the elementary step Pt(CH₃)₂(CO)₂* → Pt(CH₂)(CH₃)(CO)₂* + H* on the Cl-precovered (5.7 per nm²) Si-terminated PtSi(011) surface, axes b < a < c (lateral cell area: 1.58 nm²) was studied in harmonic transition-state theory on r2SCAN+rVV10//rev-vdW-DF2 (remark: the same calculation in rev-vdW-DF2 missed its lab check on clean surfaces' barriers; the surface itself rearranges; may be too fast, as any rise to the separated fragments isn't counted), where its lg(k_fwd/s⁻¹) at 200 °C equals -5.0, its lg(k_fwd/s⁻¹) at 300 °C equals -2.1, its lg(k_fwd/s⁻¹) at 400 °C equals -0.1 and its log₁₀ of the reaction probability per gas-surface collision at 300 °C, without blocking by the layer equals -15.6. Within r2SCAN+rVV10, a shorted capacitor of polar (Pca21) Hf0.5Zr0.5O2 (001) on Ti-ended TiN(111) and under W(110) (8 cation planes thick, ordered alloy, rock-salt TiN and bcc W strained to fit the film, abrupt single-domain model, polarization counted from cubic fluorite) (remark: not checked against measurements; such voltages were far off in lab checks, mostly with the wrong sign) is found to have an internal bias voltage at zero displacement field (top minus bottom electron barrier height) of 0.99 V. Within HSE06 ΔSCF, a Hf atom (bonded to 5 O at 2.01 to 2.28 Å and 1 Hf at 3.26 Å; 2.1 Å from the defect's centre; 2.5 Å into the amorphous HfO2 from the interface) at an O vacancy (charge 0; 1.1 Å into the amorphous HfO2 from the interface) in a stack of a-HfO₂/a-InGa₃Zn₂O₈ stack (remark: atoms' shifts narrowly missed their lab check; one small model of the interface; the frozen core made Hf's shifts 21% too large in test molecules) is found to have a Hf 4f CLS vs. the same atom with the defect absent of -0.87 eV. Within PBEsol on r2SCAN+rVV10 geometries, a shorted FeCAP made of (001)-oriented Pca21 Hf₀.₅Zr₀.₅O₂ and (100)-oriented, oxygen-terminated IrO₂ electrodes (8 cation planes thick, ordered alloy, rutile IrO2 strained to fit the film, abrupt single-domain model, polarization counted from cubic fluorite, with 1 O removed for each outermost cation at its top interface, polarized away from the top interface) (remark: not checked against measurements; an electrode reconstructed; the reference film became distorted at an interface) is found to have a ΔΦBn (top interface, vs. stoichiometric interface) of -1.07 eV. The reaction O-SnI3* + H2O → O-SnI2(OH)* + HI (co-reactant's ligand exchange; following O-H* + SnI4 → O-SnI3* + HI; the grafted Sn is bonded to one O and one OH of the surface) on OH-covered bixbyite In₂O₃(111), bridging OH site density 3.4 per nm² (lateral cell area of 1.78 nm²) was studied in transition-state theory on ωB97M-V//r2SCAN+rVV10 (remark: r2SCAN+rVV10 missed its lab check on barriers; a higher saddle may lie on the way; a lower path may exist; the barrier may be largely the molecule's release from another site; the products lie above the transition state), where its log10(rate/s⁻¹) per free site from the gas at 1 Torr, 200 °C equals -2.1, its log10(rate/s⁻¹) per free site from the gas at 1 Torr, 300 °C equals -1.2, its log10(rate/s⁻¹) per free site from the gas at 1 Torr, 400 °C equals -0.6, its lg(k/s⁻¹), adsorbed state → TS, at 100 °C equals -5.8, its lg(k/s⁻¹), adsorbed state → TS, at 200 °C equals -1.7 and its lg(k/s⁻¹), adsorbed state → TS, at 300 °C equals 0.9. the gas-phase dissociation Cr(CO)4(SMe2) → Cr(CO)4 + Me2S was studied in r2SCAN-D4//ωB97X-D3(BJ) (remark: not checked against measurements), where its bond dissociation energy at 0 K equals 1.62 eV. a normal Si-O bond close to the Si(001)/SiO₂ interface (0.7 Å into the amorphous SiO2 from interface 1, total charge 0, reaction: Si-O + NH3 → Si-NH2 + H-O) was studied in r2SCAN + harmonic transition-state theory (remark: one path at one site in one model; the bonds that change differ from those named; more than one step, with one saddle converged; only H's modes are counted, with one too many at the saddle; no tunnelling; not checked against measurements), where its kH/kD for the forward reaction at 125 °C equals 1.6, its kH/kD for the forward reaction at 400 °C equals 1.3, its reverse-rate isotope ratio, H over D, at T = 125 °C equals 1.4 and its reverse-rate isotope ratio, H over D, at T = 400 °C equals 1.3. Ga dissolved in TaN (P6̄m2) (chemical potentials bounded by the elemental phases or spontaneous vacancy formation, competing compounds not considered) was studied in RPBE on r2SCAN geometries (remark: the same calculation in r2SCAN missed its lab check; may not be converged with the cell's size; this route is in doubt), where its Ta-rich equilibrium activation enthalpy of diffusion via V_N, with its most stable site as the zero of energy equals 7.22 eV and its Q (V_N mechanism, equilibrium, N-rich, from the most stable site) equals 12.89 eV. Within r2SCAN+rVV10, a shorted capacitor of wurtzite Zn0.67Mg0.33O (0001) between Al-ended NiAl(001) electrodes (8 cation planes thick, ordered alloy with zigzag chains of the rarer cation, CsCl-type NiAl strained to fit the film, single domain, planes counted from the interface that the polarization points away from) (remark: not checked against measurements; an interface reacted) is found to have a layer-averaged cation Bader charge (cation layer 7) of 1.28 e and a layer-averaged cation Bader charge (cation layer 8) of 0.89 e. The reaction C2H4(g) → C2H4* (addition to dangling bonds; one C atom bonds to each site) at two top atoms that face each other across a trough (bare Ge and bare Ge) on Si(110) surface with all other surface sites capped by H (lateral cell area of 1.25 nm²) was studied in transition-state theory on rev-vdW-DF2//r2SCAN+rVV10 (remark: r2SCAN+rVV10 missed its lab check on barriers), where its lg(k/s⁻¹), adsorbed state → TS, at 800 °C equals 12.2 and its lg(k/s⁻¹), adsorbed state → TS, at 1000 °C equals 12.3. Within RPBE on r2SCAN geometries, magnesium diffusing by the vacancy mechanism in HfN (Fm3̄m) (Hf-substitutional, in a pair with V_Hf, rich limits at Δμi = 0 or zero vacancy formation energy, whichever is reached first, without other compounds) (remark: the same calculation in r2SCAN missed its lab check; diffusion in real samples may be far faster) is found to have a diffusion activation energy at the equilibrium vacancy concentration under Hf-rich conditions of 4.85 eV and a diffusion activation energy at the equilibrium vacancy concentration under N-rich conditions of 4.09 eV. Nb migration by the vacancy mechanism in RuTi (Pm-3m) (on Ru's site, paired with a vacancy of Ru, rich limits set by the pure elements or spontaneous vacancies, ignoring other compounds) was studied in PBEsol on r2SCAN geometries (remark: the same calculation in r2SCAN missed its lab check; a structure wasn't relaxed in its final electronic state; an upper bound; diffusion in real samples may be far faster), where its diffusion activation energy at the equilibrium vacancy concentration under Ru-rich conditions equals 6.88 eV and its diffusion activation energy at the equilibrium vacancy concentration under Ti-rich conditions equals 5.37 eV. rocksalt-structured AlN with 8.33% of its cation sites taken by In and 8.33% by Gd (zero stress, one Al₄₀In₄Gd₄N₄₈ special quasirandom structure (SQS)) was studied in DFT (PBEsol) (remark: not checked against measurements), where its a equals 4.213 angstrom. An O atom (in C2H3O2; bonded to C, and to 2 Y of the surface) of reacted acetic acid (split into C2H3O2 (on Y) and H (on O)) on surface-hydroxylated bixbyite-structured Y₂O₃(111) bearing 3.1 bridge-bonded OH per nm² (surface coverage 0.52 nm⁻²) was studied in HSE06 ΔSCF on r2SCAN+rVV10 geometries (remark: its lab check passed, but had no case like this; other products may be lower), where its binding energy Eb of the oxygen 1s level with respect to the vacuum level of the surface without adsorbates (calibrated to one measured line) equals 535.83 eV and its O 1s CLS relative to the substrate component equals 3.02 eV. Within transition-state theory with Eckart tunneling on PBE0-D3(BJ)//ωB97X-D3(BJ), the protonolysis reaction BI(CH₃)₂(g) + HI(g) → BI₂CH₃(g) + CH₄(g) (remark: the same calculation in ωB97M-V missed its lab check on rates) is found to have a log₁₀ of the rate coefficient in cm³ molecule⁻¹ s⁻¹ at 100 °C in the high-pressure limit of -24.7, a log₁₀ of the rate coefficient in cm³ molecule⁻¹ s⁻¹ at 200 °C in the high-pressure limit of -22.4, a log₁₀ of the rate coefficient in cm³ molecule⁻¹ s⁻¹ at 300 °C in the high-pressure limit of -20.9 and a log₁₀ of the rate coefficient in cm³ molecule⁻¹ s⁻¹ at 400 °C in the high-pressure limit of -19.8. Within r2SCAN meta-GGA, CdS (F4̄3m) ([111] tensile deformation with full transverse and shear relaxation) is found to have a lateral strain ε_lat parallel to [11̄0] at 1% axial extension of -0.3 %, a lateral strain ε_lat parallel to [11̄0] at 2.5% axial extension of -0.8 %, a lateral strain ε_lat parallel to [11̄0] at 5% axial extension of -1.5 %, a lateral strain ε_lat parallel to [11̄0] at 7.5% axial extension of -2.2 %, a lateral strain ε_lat parallel to [11̄0] at 10% axial extension of -2.8 % and a lateral strain ε_lat parallel to [11̄0] at 12.5% axial extension of -3.3 %.